DFT results

Calculations on H2O adsorbed on a full inhibitor layer of ethanethiol (bound by EtSH + OH* → C2H5S* + H2O; 3.3 per nm²) on non-crystalline HfO2 with 6.7 surface OH groups per square nanometer (at a gas pressure of 10 Pa, in a 1.19 nm² simulation cell) with transition-state theory on r2SCAN+rVV10 (remark: this method missed its lab check on layers' densities and losses; one patch of a glass that a learned potential made; the reference surface relaxed to a lower form) yield a log10 of the equilibrium fractional coverage by the intact molecule, ignoring reactions (250 °C) of -5.3.

Calculations on the reaction MoCl5 → MoCl4* + Cl* at a full inhibitor layer of p-toluidine (bound by toluidine → C7H8N* + ½ H2; 5.6 per nm²), less one molecule per cell, on pristine (100) surface of TiN (surface cell area 1.78 nm²) with r2SCAN+rVV10 (remark: not checked against measurements; from a constrained structure, not a true saddle; the top may be a constrained point on the way into the layer) yield a transition-state energy (relative to the separated reactants) of 0.83 eV and a shift of the transition-state energy by the inhibitor (inhibited less uninhibited surface, each at its best site) of 6.46 eV.

Calculations on dicarbonyl(cyclopentadienyl)cobalt adsorbed on a full inhibitor layer of acetic acid (bound by AcOH + OH* → C2H3O2* + H2O; 3.4 per nm²), less one molecule per cell, on non-crystalline SiO2 with 4.1 surface OH groups per square nanometer (at a gas pressure of 10 Pa, in a 1.45 nm² simulation cell) with transition-state theory on optB88-vdW//r2SCAN+rVV10 (remark: not checked against measurements; one patch of a glass that a learned potential made; the slab has a lower form; with estimated vibrations) yield a log10 of the equilibrium fractional coverage by the intact molecule, ignoring reactions (250 °C) of -6.2.

Calculations on the reaction HfCl4 → HfCl3* + Cl* at a full inhibitor layer of 1-octanethiol (bound by OctSH → C8H17S* + ½ H2; 5.7 per nm²) on clean ruthenium (0001) surface (at a gas pressure of 10 Pa, in a 1.57 nm² simulation cell) with transition-state theory on r2SCAN+rVV10 (remark: not checked against measurements; from a constrained structure, not a true saddle; the top may be a constrained point on the way into the layer; with estimated vibrations) yield a log10 of the prefactor of the reaction from the adsorbed state in s⁻¹ (250 °C) of 12.4 and a log10 of the rate constant of the reaction from the adsorbed state in s⁻¹ (250 °C) of -17.3.

Calculations on the reaction CoCp2 → C10H9Co* + H* (by C-H scission; CoCp2 = bis(cyclopentadienyl)cobalt) on clean tungsten (110) surface (surface cell area 1.13 nm²) with r2SCAN+rVV10 (remark: not checked against measurements) yield a reaction energy (from the separated reactants to the adsorbed products) of -4.76 eV.